Calculated properties

C<sub>18</sub>H<sub>16</sub>BrN (P-1) by r²SCAN+rVV10 -> m<sub>e</sub>* at 13° from the (100) plane normal 1.7 m_0, m<sub>e</sub>* at 21° from b 2.8 m_0, electron effective mass at 15° from the c axis 4.2 m_0
HfHSBr (R3m) by r²SCAN+rVV10 -> electron mass m* in the basal (ab) plane 1.4 m_0, m<sub>e</sub>* along c 0.55 m_0
C13H11Cl2N (P-1) by r²SCAN+rVV10 -> m<sub>e</sub>* at 6° from b 5.4 m_0, electron effective mass along a direction 20° from [100] 17 m_0
DyHfF<sub>7</sub> (P2<sub>1</sub>) by r²SCAN -> effective electron mass in the b direction 1.6 m_0, conduction-band effective mass along a 1.7 m_0, m<sub>e</sub>* (⊥ ab) 41 m_0
LaCuSnSe<sub>3</sub> (P2<sub>1</sub>/m) by r²SCAN+rVV10 -> effective electron mass in the b direction 0.57 m_0, electron mass 8° off the [101] direction 0.63 m_0, electron mass 7° off the [10−1] direction 2.8 m_0
C<sub>13</sub>H<sub>12</sub>ClNO (P2<sub>1</sub>) by r²SCAN+rVV10 -> electron effective mass at 8° from the c axis 1.8 m_0, m<sub>e</sub>* at 8° from the (100) plane normal 3.1 m_0, effective electron mass in the b direction 35 m_0
KVBr<sub>4</sub> (P-1) by r²SCAN+U+rVV10 -> electron mass 31° off the [1−11] direction 7.3 m_0, electron effective mass along [011] 13 m_0, electron mass 20° off the [110] direction 20 m_0
CsS<sub>3</sub> (P-1) by r²SCAN+rVV10 -> electron effective mass at 9° from the normal to the ac plane 1.1 m_0, electron effective mass along a direction 9° from [100] 1.6 m_0, electron effective mass at 6° from the c axis 5.1 m_0
CdScPuO<sub>6</sub> (P-31c) by r²SCAN -> electron mass m* in the basal (ab) plane 2.3 m_0, m<sub>e</sub>* along c 4.1 m_0
Fe(SeO<sub>4</sub>)F (P-1) by r²SCAN+U -> electron mass 4° off the [011] direction 6.3 m_0, m<sub>e</sub>* at 22° from the (100) plane normal 11 m_0
Ag2FeGeS4 (I-4) by r²SCAN -> electron mass m* in the basal (ab) plane 3.9 m_0, m<sub>e</sub>* along c 1.1 m_0
C14H13N3O4S (P-1) by r²SCAN+rVV10 -> electron effective mass along a direction 8° from [100] 5.1 m_0, electron effective mass at 11° from the normal to the ac plane 21 m_0
holmium oxysulfate (C2/c) by r²SCAN -> effective electron mass in the b direction 0.70 m_0, electron effective mass at 3° from the c axis 0.94 m_0, m<sub>e</sub>* at 3° from the (100) plane normal 3.0 m_0
C<sub>16</sub>H<sub>11</sub>MnN<sub>4</sub>O<sub>3</sub> (P-1) by r²SCAN+rVV10 -> electron effective mass at 15° from the c axis 6.0 m_0, electron mass 27° off the [1−10] direction 18 m_0, electron mass 17° off the [110] direction 37 m_0
(NH<sub>4</sub>)<sub>2</sub>CrF<sub>5</sub>·6H<sub>2</sub>O (P-3c1) by r²SCAN+U+rVV10 -> electron mass m* in the basal (ab) plane 35 m_0, m<sub>e</sub>* along c 27 m_0
Cs<sub>2</sub>BaCd<sub>2</sub>O<sub>4</sub> (C2/m) by r²SCAN -> electron mass 21° off the [101] direction 0.27 m_0, electron mass 2° off the [10−1] direction 0.59 m_0, effective electron mass in the b direction 0.60 m_0
C<sub>11</sub>H<sub>12</sub>N<sub>4</sub>O<sub>3</sub>S (P-1) by r²SCAN+rVV10 -> electron mass 19° off the [01−1] direction 2.6 m_0, electron mass 16° off the [111] direction 8.8 m_0, electron effective mass along a direction 17° from [100] 39 m_0
MgMn<sub>2</sub>F<sub>6</sub> (P4<sub>2</sub>/mnm) by r²SCAN+U -> electron mass m* in the basal (ab) plane 0.56 m_0, m<sub>e</sub>* along c 0.54 m_0
Na<sub>3</sub>CeAc<sub>2</sub>Se<sub>6</sub> (C2/m) by r²SCAN+rVV10 -> effective electron mass in the b direction 9.6 m_0, electron mass 21° off the [101] direction 44 m_0
KIn<sub>2</sub>Sn<sub>2</sub>Cl<sub>7</sub> (Imm2) by r²SCAN+rVV10 -> m<sub>e</sub>* along c 0.91 m_0, conduction-band effective mass along a 2.2 m_0, effective electron mass in the b direction 2.2 m_0
C<sub>17</sub>H<sub>19</sub>NO<sub>3</sub> (P2<sub>1</sub>) by r²SCAN+rVV10 -> conduction-band effective mass along a 15 m_0, effective electron mass in the b direction 21 m_0
C12H26N6O8 (P-1) by r²SCAN+rVV10 -> electron mass 4° off the [110] direction 1.3 m_0, electron mass 7° off the [1−11] direction 1.4 m_0, electron mass 30° off the [10−1] direction 4.3 m_0
Ba<sub>2</sub>As (Cmc2<sub>1</sub>) by r²SCAN+rVV10 -> conduction-band effective mass along a 0.33 m_0, m<sub>e</sub>* along c 0.87 m_0, effective electron mass in the b direction 3.7 m_0
Rb<sub>2</sub>SbBr<sub>5</sub> (I4mm) by r²SCAN+rVV10 -> electron mass m* in the basal (ab) plane 0.90 m_0, m<sub>e</sub>* along c 0.84 m_0
Sr5As2OS (P4/mmm) by r²SCAN+rVV10 -> electron mass m* in the basal (ab) plane 0.26 m_0, m<sub>e</sub>* along c 1.0 m_0
LiGaGeO<sub>4</sub> (R-3) by r²SCAN -> electron mass m* in the basal (ab) plane 0.44 m_0, m<sub>e</sub>* along c 0.43 m_0
NaGaSi2O6 (C2/c) by r²SCAN -> electron effective mass along a direction 9° from [100] 0.41 m_0, effective electron mass in the b direction 0.44 m_0, m<sub>e</sub>* at 9° from the ab-plane normal 0.47 m_0
C<sub>6</sub>H<sub>8</sub>N<sub>4</sub>O<sub>2</sub> (P2<sub>1</sub>/c) by r²SCAN+rVV10 -> m<sub>e</sub>* at 22° from the (100) plane normal 2.1 m_0, electron mass 4° off the [10−1] direction 3.6 m_0, effective electron mass in the b direction 45 m_0
BaSr<sub>2</sub>PbF<sub>8</sub> (I4/mmm) by r²SCAN -> electron mass m* in the basal (ab) plane 1.0 m_0, m<sub>e</sub>* along c 20 m_0
Rb<sub>3</sub>Np<sub>2</sub>PuTe<sub>6</sub> (P-31m) by r²SCAN+rVV10 -> electron mass m* in the basal (ab) plane 36 m_0, m<sub>e</sub>* along c 42 m_0
Mn<sub>5</sub>CrO<sub>12</sub> (C2/m) by r²SCAN+U+rVV10 -> conduction-band effective mass along a 2.8 m_0, effective electron mass in the b direction 2.8 m_0
LiSrNiF<sub>6</sub> (P-31c) by r²SCAN+U -> electron mass m* in the basal (ab) plane 41 m_0